Simulation summary

1. Ir7Hg (Fm-3m): PET-OMAD-S (machine-learned potential) isotropic aggregate VP 4.958 km/s, polycrystalline shear wave velocity 2.828 km/s, elastic-constant Debye temperature TD 382.2 K
2. L12 ScIr3, 2 GPa: PET-OMAD-S (machine-learned potential) isotropic aggregate VP 4.866 km/s, polycrystalline shear wave velocity 2.628 km/s, elastic-constant Debye temperature TD 356.9 K
3. Y2AuCu (Fm-3m): PET-MAD-S 1.6 (machine-learned potential) isotropic aggregate VP 3.829 km/s, polycrystalline shear wave velocity 1.944 km/s, elastic-constant Debye temperature TD 231.3 K
4. TiFe4In (F-43m): DFT (PBEsol) (remark: doubtful) isotropic aggregate VP 5.934 km/s, polycrystalline shear wave velocity 3.234 km/s, elastic-constant Debye temperature TD 459.4 K
5. LaTi7O12 (Im-3): MACE-MPA-0 (machine-learned potential) isotropic aggregate VP 7.519 km/s, polycrystalline shear wave velocity 3.001 km/s, elastic-constant Debye temperature TD 453.0 K
6. Pt3FeNi4 (Pmm2): DFT (PBEsol) isotropic aggregate VP 4.962 km/s, polycrystalline shear wave velocity 2.485 km/s, elastic-constant Debye temperature TD 357.8 K
7. Si3As4 (P-43m): PET-OMat-S (machine-learned potential) isotropic aggregate VP 5.116 km/s, polycrystalline shear wave velocity 3.112 km/s, elastic-constant Debye temperature TD 364.8 K
8. Sc2Sn2O7 (Fd-3m): SevenNet-l3i5 (machine-learned potential) isotropic aggregate VP 7.126 km/s, polycrystalline shear wave velocity 3.862 km/s, elastic-constant Debye temperature TD 558.2 K